Calculated properties

At the r2SCAN+rVV10 level, Hf3VTe8 (R-3m) shows a modulus of the V atomic spin moment with SO coupling of 1.97 Bohr magnetons and a net μ$_{spin}$ (SOC) of 1.94 μB per formula unit. According to r²SCAN, Au$_{3}$Mg$_{2}$Zr (P4/mmm) has a modulus of the Zr atomic spin moment with SO coupling of 0.47 Bohr magnetons. According to r²SCAN, Li$_{2}$O$_{7}$Ta$_{2}$Yb (I4/mmm) has a modulus of the Yb atomic spin moment with SO coupling of 0.08 Bohr magnetons and a net μ$_{spin}$ (SOC) of 0.08 μB per formula unit. At the r²SCAN level, Ag$_{5}$AmRa$_{2}$S$_{6}$ (C2/m) shows a modulus of the Am atomic spin moment with SO coupling of 5.69 Bohr magnetons and a net μ$_{spin}$ (SOC) of 5.84 μB per formula unit. At the r²SCAN level, Mn$_{2}$Pd$_{2}$Pt (Immm) shows a modulus of the Mn atomic spin moment with SO coupling of 4.07 Bohr magnetons. At the r2SCAN+U level, FeLiO$_{6}$Pu (P4$_{2}$nm) shows a modulus of the Fe atomic spin moment with SO coupling of 3.20 Bohr magnetons, a modulus of the Pu atomic spin moment with SO coupling of 1.22 Bohr magnetons and a net μ$_{spin}$ (SOC) of 4.97 μB per formula unit. At the r²SCAN level, MoPt$_{4}$V (Pmmm) shows a modulus of the V atomic spin moment with SO coupling of 1.12 Bohr magnetons. At the r2SCAN+U level, Br$_{4}$F$_{2}$K$_{2}$U (C2/m) shows a modulus of the U atomic spin moment with SO coupling of 1.50 Bohr magnetons and a net μ$_{spin}$ (SOC) of 1.90 μB per formula unit. According to r²SCAN, M'-type ytterbium tantalate has a modulus of the Yb atomic spin moment with SO coupling of 0.87 Bohr magnetons and a net μ$_{spin}$ (SOC) of 0.92 μB per formula unit. At the r²SCAN level, Ni$_{3}$Sn$_{4}$U$_{3}$ (I$\bar{4}$3d) shows a modulus of the U atomic spin moment with SO coupling of 1.93 Bohr magnetons. According to r2SCAN+U+rVV10, TlAuVCl6 (P1) has a modulus of the V atomic spin moment with SO coupling of 1.03 Bohr magnetons and a net μ$_{spin}$ (SOC) of 1.00 μB per formula unit. According to r2SCAN+U, Ba$_{2}$InO$_{6}$U (I4/m) has a modulus of the U atomic spin moment with SO coupling of 0.83 Bohr magnetons. At the r²SCAN level, MnPd$_{3}$Pt$_{2}$ (Cmmm) shows a modulus of the Mn atomic spin moment with SO coupling of 4.12 Bohr magnetons and a modulus of the Pd atomic spin moment with SO coupling of 0.15 Bohr magnetons. At the r2SCAN+rVV10 level, Na$_{2}$NpSe$_{6}$Y$_{2}$ (C2/m) shows a modulus of the Np atomic spin moment with SO coupling of 2.88 Bohr magnetons. According to r²SCAN, Ni$_{6}$Pt$_{2}$Sb (P$\bar{1}$) has a modulus of the Pt atomic spin moment with SO coupling of 0.26 Bohr magnetons and a net μ$_{spin}$ (SOC) of 3.40 μB per formula unit. According to r²SCAN, CuOPPu (P4/nmm) has a modulus of the Pu atomic spin moment with SO coupling of 3.74 Bohr magnetons and a net μ$_{spin}$ (SOC) of 4.01 μB per formula unit. At the r²SCAN level, CoPt$_{5}$V$_{4}$ (Pmmm) shows a modulus of the V atomic spin moment with SO coupling of 1.16 Bohr magnetons and a modulus of the Co atomic spin moment with SO coupling of 1.92 Bohr magnetons. According to r2SCAN+U, MnRhPuO6 (C2/c) has a modulus of the Mn atomic spin moment with SO coupling of 3.41 Bohr magnetons, a modulus of the Pu atomic spin moment with SO coupling of 2.12 Bohr magnetons and a net μ$_{spin}$ (SOC) of 5.88 μB per formula unit. According to r2SCAN+rVV10, Br$_{6}$LaPuRb (P$\bar{3}$1c) has a modulus of the Pu atomic spin moment with SO coupling of 5.26 Bohr magnetons and a net μ$_{spin}$ (SOC) of 5.85 μB per formula unit. At the r²SCAN level, Pd$_{2}$PtRh (P4/mmm) shows a modulus of the Rh atomic spin moment with SO coupling of 0.91 Bohr magnetons, a modulus of the Pd atomic spin moment with SO coupling of 0.39 Bohr magnetons, a modulus of the Pt atomic spin moment with SO coupling of 0.36 Bohr magnetons and a net μ$_{spin}$ (SOC) of 1.98 μB per formula unit. According to r2SCAN+rVV10, Rb3BiNp2Se6 (C2/m) has a modulus of the Np atomic spin moment with SO coupling of 3.62 Bohr magnetons and a net μ$_{spin}$ (SOC) of 7.75 μB per formula unit. According to r2SCAN+U, CuFeAu2O6 (C2/c) has a modulus of the Cu atomic spin moment with SO coupling of 0.83 Bohr magnetons and a modulus of the Fe atomic spin moment with SO coupling of 3.85 Bohr magnetons. At the r2SCAN+rVV10 level, Tl3Pb2USe6 (C2/m) shows a modulus of the U atomic spin moment with SO coupling of 1.25 Bohr magnetons. According to r²SCAN, Au$_{8}$InMn$_{2}$ (C2/m) has a modulus of the Mn atomic spin moment with SO coupling of 4.26 Bohr magnetons.